First-principles data

According to SevenNet-0 (machine-learned potential), BaSr3Mg2P3Cl3 [Cm] has a maximum zone-centre vibrational frequency of the computational cell of 362.9 cm-1.